At the ωB97M-V/SMD//B3LYP-D4 with no outer waters level, the neutral complex [YCl2(OH)(H2O)4] in water (pentagonal-bipyramidal geometry, singlet state) shows a lowest Wiberg bond order from Y to Cl of 0.53, a highest Wiberg bond order from Y to Cl of 0.55, a Wiberg bond order from Y to hydroxide of 0.85, a lowest Wiberg bond order from Y to water of 0.27 and a highest Wiberg bond order from Y to water of 0.30.